{"formula": "nitrogen substituting for oxygen near the interface of amorphous Al2O3 on amorphous InGaZn4O7", "case": "at a depth of 0.0 Å in amorphous Al2O3 from interface 1, with 2 Al and 2 Zn nearest neighbors", "xc": "TASK", "remark": "one site in one model; a metastable level in HSE06; the glass itself may hold the carrier; not converged with the cell's size; the same calculation in HSE06 missed its lab check", "E(+1/0) − E_V, with E_V of amorphous InGaZn4O7 [eV]": 0.83}